Simulation summary

PrTl3 (space group Pm-3m)
functional: DFT (r2SCAN)
energy of formation: -0.40 eV per atom
measured: formation enthalpy = -43.77 kcal/mol (AuCu3 type, 298 K, DTA)

BaCaSn2 (space group Cmcm)
functional: DFT (r2SCAN)
net moment: 0.00 μB per atom